Computed values

HISS run on RaAs2O6(10-11) slab [P-31m, trigonal], 7.0 Å thick film finished: EA = 1.76 eV